Calculated properties

amorphous InGaZnO_x (In/Ga/Zn molar ratio 1/1/2), O atom (neighbours Ga at 1.84 Å (which has 4 O), Ga at 1.88 Å (3 O), Zn at 1.99 Å (4 O); 2.9 Å from the defect) at an O vacancy (charge +1; the missing O was bonded to 2 Ga and 1 Zn; nearest metals Ga at 1.7 Å, Ga at 2.2 Å, Ga at 3.1 Å, Zn at 3.3 Å and Zn at 3.4 Å) by HSE06 on r2SCAN geometries (remark: a learned potential made the glass; this form is never the stable one in HSE06) → net s spin on the atom (in its PAW sphere) 0.012 electrons, net p spin on the atom (in its PAW sphere) 0.054 electrons